Q: What does HSE06 hybrid DFT give for Sc on Sn's site in rutile SnO2 (P42/mnm) (net spin 2 μB at charge +1 and 1 μB at charge 0) (remark: such values missed their lab check)?
A: The effective vibrational energy ħΩ of the charge +1 state along the +1/0 configuration coordinate is 27 meV, the relaxation energy in charge state 0, from the equilibrium geometry of charge state +1 is 1.28 eV, the Huang–Rhys factor S for relaxation in charge state 0 from the geometry of charge state +1 is 35 and the effective vibrational energy ħΩ of the charge 0 state along the +1/0 configuration coordinate is 32 meV.

Q: What does CCSD(T)//ωB97X-D3(BJ) give for the gas-phase dissociative ionization e⁻ + Sc(tBu)Cl2 → Sc(tBu)Cl⁺ + Cl + 2 e⁻ (remark: not checked against measurements)?
A: The thermochemical reaction threshold ΔE(0 K) is 11.20 eV.

Task: estimate the PBEsol on rescaled r2SCAN geometries result for Cl bound to the Mo vacancy in Mo₃Si (Pm3̄n, #223) (Cl next to 6 Mo and 3 Si, including the vacancy's formation, Cl taken from Cl2 gas, removed Mo referred to the pure element) (remark: not checked against measurements).
Answer: dissolution energy neglecting zero-point vibrations 3.61 eV and ZPE-corrected solution energy (ZPE from r2SCAN) 3.64 eV

Task: estimate the HSE06 ΔSCF on r2SCAN geometries result for the Ga–Li complex (Ga_Al–Li_Al) in 2H-AlN (charge -2, atom: N with 2 Al at 1.81 Å, 1 Ga at 1.88 Å and 1 Li at 2.01 Å, 1.9 Å from the defect) (remark: such values missed their lab check).
Answer: binding-energy shift of the N 1s photoemission peak from its position in the defect-free material -2.01 eV

Task: estimate the TASK on r2SCAN geometries result for SiGe (F-43m) with Be on 6.25% of the Ge sites (1.5×10²¹ cm⁻³) (ordered alloy, periodic array of neutral dopants, at the undoped r2SCAN lattice, no spin-orbit coupling) (remark: not checked against measurements).
Answer: E_VBM − EF of the pure host at equal hole concentration with a homogeneous compensating background charge 0.739 eV

Task: estimate the PBE0-D3(BJ)/SMD//B3LYP-D4 with no outer waters result for the aqueous conversion of [Fe(C6H9N3O2)(OH)(H2O)3]²⁺ (octahedral, sextet, ligand bound by 1 carboxyl O and 1 ring N, protonated at amine N and ring N) to [Fe(C6H8N3O2)(H2O)3]²⁺ (octahedral, sextet, ligand bound by 1 amine N, 1 carboxyl O and 1 ring N, protonated at ring N) (balanced by liquid water; ligand, in any protonation state: L-histidinate) (remark: not checked against measurements).
Answer: standard ΔG at 25 °C -2.7 kJ mol⁻¹

Task: estimate the HSE06//r2SCAN+rVV10 result for the removal of one surface atom as GeH3(g) on Ge(111), with one H on each top Ge atom, after adsorbing 3.2 H per nm² (1.25 nm² cell) (remark: not checked against measurements; a rebuilt layer, which a real surface needn't reach; an upper bound).
Answer: lowest-energy removal cost among the sites examined, any ligands taken off the surface 2.84 eV

Q: What does r2SCAN meta-GGA give for an In atom (bonded to 6 O; 3.88 Å from the defect) at interstitial H (charge -1; as a hydroxyl; nearest metals Ga at 2.3 Å, In at 2.4 Å, In at 2.5 Å, In at 2.7 Å and In at 2.8 Å) in a-InGaO (In:Ga = 2:1) (remark: not checked against measurements; a learned potential made the glass; it may ionize in a larger cell; metals trap two of the electrons, and in HSE06 such forms are almost never as stable as charge +1; without the cell's charged background, about 0.2 eV higher per unit of positive charge; with the core hole its sign may differ)?
A: The initial-state ΔBE(In 1s) vs. the In mean in the defect-free film is -0.29 eV and the initial-state ΔBE(In 1s) vs. the same atom without the defect is 0.22 eV.

Task: estimate the LAK on r2SCAN geometries result for an O atom (bonded to 2 In and 2 Zn at 1.99 to 2.47 Å) in amorphous In-Ga-Zn oxide (In:Ga:Zn = 5:1:6) (defect-free, quenched sample 6) (remark: such values missed their lab check; a learned potential made the glass).
Answer: ¹⁷O C_Q 2.89 MHz

Task: estimate the r2SCAN+rVV10//rev-vdW-DF2 result for the reaction Ni(CH2CHCH2)(Cp)* → Ni(Cp)* + CH2CHCH2* on Ni/Si-terminated NiSi(111) precovered with 2.6 N(CH3)2 per nm² (1.16 nm² cell) (remark: the same calculation in rev-vdW-DF2 missed its lab check on clean surfaces' barriers; the barrier may be too high, as the path starts above the reactants' lowest state; the layer rearranges into a higher form than its reference, and a lower one may exist; it binds differently on the clean surface).
Answer: ΔEa,app (covered − clean), with gas-phase reference states 1.24 eV

Task: estimate the optB86b-vdW on r2SCAN geometries result for vacancy-mediated migration of Ga in TiSi₂ (Cmcm, #63) (on Si's site, paired with a vacancy of Si, axes a < c < b) (remark: not checked against measurements).
Answer: solute–vacancy binding enthalpy at 0 K (positive when the pair is bound) -0.06 eV

Task: estimate the LAK on r2SCAN geometries result for an O atom (bonded to 1 In, 1 Ga and 2 Zn; 3.90 Å from the defect) at interstitial H (charge -1; as a hydroxyl; nearest metals Ga at 2.2 Å, Zn at 2.3 Å, In at 2.4 Å, In at 3.0 Å and In at 3.0 Å) in amorphous 2:1:1 indium-gallium-zinc oxide (remark: such values missed their lab check; a learned potential made the glass; it may ionize in a larger cell; metals trap two of the electrons, and in HSE06 such forms are almost never as stable as charge +1).
Answer: ¹⁷O C_Q 3.23 MHz

Q: What does HSE06 on r2SCAN geometries give for the metal atom (of those within 4 Å) whose 1s level changes most at an O vacancy (charge +2) in amorphous 1:2:1 indium-gallium-zinc oxide (remark: such values missed their lab check, which had only other elements; a learned potential made the glass; some sites aren't minima in HSE06; some sites include a lasting rearrangement of the glass)?
A: The mean abs(C_Q) of ¹¹⁵In over 6 sites where the atom is In is 244 MHz, the smallest absolute ¹¹⁵In quadrupole coupling constant C_Q among 6 sites where the atom is In is 167 MHz, the upper end of the range of ¹¹⁵In C_Q magnitudes at 6 indium sites is 332 MHz and the 1σ scatter of absolute ¹¹⁵In C_Q values over 6 sites occupied by In is 69 MHz.

Task: estimate the HSE06 ΔSCF on r2SCAN+rVV10 geometries result for an F atom (bonded to In of the surface) of reacted NF3 (split into N (on In and P), 2 × F (on P) and F (on In)) on pristine InP(110) (coverage 0.68 per nm²) (remark: its lab check passed, but had no case like this; other products may be lower).
Answer: F 1s binding energy (referenced to the vacuum level of the adsorbate-free surface, calibrated to one measured line) 687.55 eV

Q: What does r2SCAN ΔSCF give for a Zn atom (with a share of the trapped electrons; neighbours O at 1.99, 1.99 and 2.10 Å; nearest metal In at 2.63 Å; 2.35 Å from the defect) at interstitial H (charge -1; as a hydroxyl; nearest metals Zn at 2.3 Å, Zn at 2.7 Å, Zn at 2.7 Å, Ga at 2.8 Å and In at 2.8 Å) in amorphous 1:1:4 indium-gallium-zinc oxide (remark: not checked against measurements; a learned potential made the glass; metals trap two of the electrons, and in HSE06 such forms are almost never as stable as charge +1; includes a lasting rearrangement of the glass; without the cell's charged background, about 0.2 eV higher per unit of positive charge)?
A: The Zn 2p BE shift vs. mean Zn BE of the defect-free film is 0.36 eV.

Task: estimate the LAK on r2SCAN geometries result for an O atom (bonded to 2 Ga and 1 Zn at 1.85 to 1.96 Å) in a-GaZnO (Ga:Zn = 2:1) (defect-free, quenched sample 7) (remark: such values missed their lab check; a learned potential made the glass).
Answer: ¹⁷O C_Q 5.48 MHz

Q: What does HSE06-D3(BJ)//r2SCAN+rVV10 give for the reaction O-Ti(OiPr)3* + H2O → O-Ti(OH)(OiPr)2* + iPrOH (co-reactant's ligand exchange; following O-H* + Ti(OiPr)4 → O-Ti(OiPr)3* + iPrOH; the grafted Ti is bonded to two O and one OH of the surface) on amorphous Ta₂O₅ with an areal OH density of 4.7 groups/nm² (1.27 nm² cell) (remark: r2SCAN+rVV10 missed its lab check on barriers; one patch of a glass that a learned potential made; the barrier may be largely the molecule's release from another site; the path ends above the lowest product, and the step's own rise may be far lower)?
A: The max(Ej − Ei) over all states i and later states j of the reaction path, including the desorbed state is 1.70 eV.

Task: estimate the binary-encounter-Bethe (BEB) theory on G0W0 levels//ωB97X-D3(BJ) result for gaseous HfH(vinyl)3 (name: hydridotrivinylhafnium) (remark: not checked against measurements).
Answer: total ionisation cross section σ_ion for 10 eV electrons 0.0880 Å², total ionisation cross section σ_ion for 12 eV electrons 1.82 Å², total ionisation cross section σ_ion for 15 eV electrons 4.72 Å², total ionisation cross section σ_ion for 20 eV electrons 9.59 Å², total ionisation cross section σ_ion for 30 eV electrons 16.2 Å² and total ionisation cross section σ_ion for 50 eV electrons 20.9 Å²

Task: estimate the PBEsol ΔSCF on r2SCAN+rVV10 geometries result for a Ta atom (in C8H24N4Ta; bonded to 4 N, and to 3 O of the surface) of the adsorbed product of the step Ta(NMe2)5 → Ta(NMe2)4* + NMe2* on pristine (101) facet of anatase TiO₂ (coverage 0.86 per nm²) (remark: its lab check passed, but had no case like this; its calibration, in a metal, may not carry over; the product may have lower forms; less sure for a transition metal in a compound).
Answer: Ta 4f7/2 binding energy (referenced to the vacuum level of the adsorbate-free surface, calibrated to one measured line) 31.01 eV

Task: estimate the r2SCAN meta-GGA result for HfSi₂ (Cmcm, #63) (C49 structure, axes c < a < b).
Answer: unit-cell edge length a 3.656 Å, b-axis length 14.596 Å and unit-cell edge length c 3.642 Å

Q: What does PBEsol on rescaled r2SCAN geometries give for vacancy-trapped nitrogen in Re (P6₃/mmc, #194) (remark: not checked against measurements)?
A: The log10 of the vacancy concentration per host atom required to trap 50% of the N at 100 °C is -14.4, the log10 of the vacancy concentration per host atom required to trap 50% of the N at 400 °C is -8.4 and the log10 of the vacancy concentration per host atom required to trap 50% of the N at 800 °C is -5.6.

Q: What does harmonic transition-state theory on rev-vdW-DF2 give for the decomposition of SiH₄* to SiH₃* + H* over silicon-terminated NbSi₂(101̄2) with preadsorbed niobium (16.9 atoms/nm²) (1.53 nm² cell) (remark: this method missed its lab check on clean surfaces' barriers; the surface itself rearranges; the layer rearranges into a lower form than its reference; an adsorbed state may be short-lived; it may split as it lands; counts from the reactant's rearranged layer; the layer is metastable)?
A: The log10 kf(200 °C) in s⁻¹ is 12.9, the log10 kf(300 °C) in s⁻¹ is 12.9 and the log10 kf(400 °C) in s⁻¹ is 12.9.

Task: estimate the HSE06 hybrid DFT result for the Si–vacancy complex (Si_As–V_As) in zincblende GaAs (F4̄3m, #216) (charge -1, spin 1/2, about C1 symmetry, nucleus: Ga with 3 As at 2.48 to 2.49 Å, with the most spin) (remark: this charge is never the stable one; the isotropic part lacks core polarization).
Answer: Fermi contact term for ⁶⁹Ga 2132 MHz and anisotropic part (A∥ − a_iso)/2 of the ⁶⁹Ga hyperfine interaction 69.8 MHz

Q: What does DLPNO-CCSD(T)/CBS//B3LYP-D4 plus ωB97M-V/SMD solvation with no outer waters give for the uptake of one C₆H₁₅NO₃ molecule by [Ti(OH)₄(H₂O)₂](aq) to produce [Ti(C₆H₁₃NO₃)(OH)₂](aq) with loss of 4 H₂O (ligand, in any protonation state: triethanolamine) (remark: not checked against measurements, and ωB97M-V/SMD's mean absolute error on binding constants is 9.3 log units)?
A: The decadic logarithm of Keq at 25 °C is 17.2.